r²SCAN gives orthorhombic Y$_{3}$Co$_{4}$Ge$_{4}$ in Immm a states at the Fermi level of 0.28 per eV per atom. r²SCAN predicts that MgZr6O12 in R-3 has a mean Bader basin volume (Mg) of 4.6 Å³, a mean Bader basin volume (Zr) of 10.7 Å³ and a mean Bader basin volume (O) of 12.9 Å³. r²SCAN gives monoclinic NiPdSn in P2$_{1}$/m a mean Bader charge (Ni) of -0.15 e, a mean Bader charge (Pd) of -0.44 e and a mean Bader charge (Sn) of 0.59 e. r²SCAN+rVV10 predicts that Ba₅Bi₂Ir in Pnma has a states at the Fermi level of 0.20 per eV per atom. r²SCAN predicts that tetragonal Sr$_{2}$CoScPO$_{3}$ in P4/nmm has an electrons per atom (filled shells, Co 3d) of 8.0, a band centre from the Fermi level (filled shells, Co 3d) of -2.12 eV, an electrons per atom (filled shells, Sc 3d) of 1.3, a band centre from the Fermi level (filled shells, Sc 3d) of -4.58 eV, an electrons per atom (filled shells, P 3p) of 4.0 and a band centre from the Fermi level (filled shells, P 3p) of -4.09 eV. r²SCAN predicts that CuInGa2 in Cmcm has a bulk modulus of 73 GPa. r²SCAN+U predicts that rhombohedral Ni$_{2}$MnRhO$_{6}$ in R3 has a field gradient Vzz (Mn) of 0.09 ×10²¹ V/m², a field gradient's asymmetry (Mn) of 0.00, a quadrupole coupling size (Mn) of 0.720 MHz, a highest NQR line (Mn) of 0.216 MHz, a field gradient Vzz (Rh) of -0.55 ×10²¹ V/m² and a field gradient's asymmetry (Rh) of 0.00. r²SCAN predicts that CaCu5In in R-3m has a states at the Fermi level of 0.38 per eV per atom. r²SCAN predicts that tetragonal SrAl$_{3}$Ge in I4mm has an interband ε2 (0.5 eV) of 22, an interband ε2 (0.75 eV) of 25, an interband ε2 (1 eV) of 20, an interband ε2 (1.25 eV) of 22, an interband ε2 (1.5 eV) of 22 and an interband ε2 (2 eV) of 27. r²SCAN gives orthorhombic BaAgIn$_{2}$ in Cmcm a field gradient Vzz (Ba) of 8.13 ×10²¹ V/m², a field gradient's asymmetry (Ba) of 0.60, a quadrupole coupling size (Ba) of 46.4 MHz, a highest NQR line (Ba) of 24.5 MHz, a field gradient Vzz (Ag) of 5.17 ×10²¹ V/m² and a field gradient's asymmetry (Ag) of 0.33. r²SCAN+rVV10 shifted to the HSE06 gap gives triclinic C$_{6}$H$_{10}$N$_{4}$O$_{4}$ in P$\bar{1}$ an onset of direct absorption at 1 per μm of 4.04 eV, a calculated onset above band gap of 0.97 eV, an onset of direct absorption at 10 per μm of 4.08 eV, a direct absorption at 589 nm of 0.00 per μm and an efficiency of an ideal solar cell 0.5 μm thick by direct absorption of 0.8 %. r²SCAN predicts that orthorhombic YRuO$_{3}$ in Pnma has a hole mass (along a) of 1.3 m_e, a hole mass (along c) of 1.8 m_e and a hole mass (along b) of 31 m_e.